Simulation summary

At the r²SCAN level, rhombohedral Au₆BaGa (space group R-3m) shows a density of electronic states at ε_F of 0.23 per eV per atom. According to r²SCAN, orthorhombic AgCa₂Ga₅ (space group Cmcm) has a density of electronic states at ε_F of 0.35 per eV per atom. According to r²SCAN, tetragonal FePd₈ (space group I4/mmm) has a density of electronic states at ε_F of 0.76 per eV per atom. At the r²SCAN level, trigonal F₆Hg₃P (space group P-31m) shows a density of electronic states at ε_F of 0.086 per eV per atom. According to r2SCAN+U, Fe3Nb(PO4)6 (space group R3) has a density of electronic states at ε_F of 0.26 per eV per atom. According to r²SCAN, rhombohedral Fe₉HfLa₂ (space group R-3m) has a density of electronic states at ε_F of 0.77 per eV per atom. At the r²SCAN level, Y4NiPt3 (space group Pmm2) shows a density of electronic states at ε_F of 0.70 per eV per atom. According to r²SCAN, SrCrIn5 (space group P4/mmm) has a density of electronic states at ε_F of 0.38 per eV per atom. According to r2SCAN+rVV10, tetragonal CaLa₂Te₂ (space group P4/mbm) has a density of electronic states at ε_F of 0.82 per eV per atom. At the r²SCAN level, tetragonal FeRuScTa (space group P4mm) shows a density of electronic states at ε_F of 0.30 per eV per atom. According to r²SCAN, tetragonal CoFe₂Zr₃ (space group P4/mmm) has a density of electronic states at ε_F of 0.76 per eV per atom. According to r²SCAN, La2CuGa3 (space group Pmm2) has a density of electronic states at ε_F of 0.81 per eV per atom.